Q: What does DFT (r2SCAN) give for WTa3Ca3N7Cl [#8] (dopants close together)?
A: The closest separation of the Cl atom pair is 3.377 Å.

Task: estimate the DFT (r2SCAN) result for Y25Sb5Se18Cl2 [#1] (distant pair).
Answer: closest separation of the Cl atom pair 7.102 Å

Q: What does DFT (r2SCAN) give for Tl2Cd4Ag2S7Cl [#1] (dopant pair: middle)?
A: The closest separation of the Cl atom pair is 5.753 Å.

Q: What does r2SCAN+D3(BJ) give for Bi3Sb9Se10Cl2Te6 [#1] (dopant pair: middle)?
A: The closest separation of the Cl atom pair is 4.057 Å.

Q: What does r2SCAN+D3(BJ) give for TaMo3Se7Cl [P1] (middle pair)?
A: The closest separation of the Cl atom pair is 4.572 Å.